Simulation summary

At the PET-OMAD-S+D3(BJ) (machine-learned potential) level, KRb5Br6 (Cm) shows a S-wave velocity of the polycrystalline material of 1.368 km/s and an elastic Debye temperature θD of 137.2 K.
At the GGA-PBEsol level, Li2BaCaP2 (C2/m, monoclinic) shows a calculated Eg of 0.59 eV.